Calculated properties

orthorhombic Ca₈N₂P₂TeSe (Amm2) / PBEsol (remark: doubtful: the cell and its end members may not have kept one structure) / energy relative to the composition-weighted average of Ca₄NPTe and Ca₄NPSe in their Cmcm forms: 2.434 meV atom⁻¹